Computed values

CuAgO in Cmcm by HSE06 hybrid DFT (remark: doubtful: the cell and its end members may not have kept one structure) -> energy of mixing ΔE_mix (reference states: Cu2O and Ag2O, both in space group Cmcm) -63.37 meV atom⁻¹